{"formula": "VZn8", "sg": "I4/mmm", "xc": "MS-B86bl", "density of states within about 0.4 eV of the Fermi energy [states/eV per atom]": 0.375, "spin polarization near the Fermi level [%]": 7.14, "maximum site-projected spin moment [μ_B]": 1.653}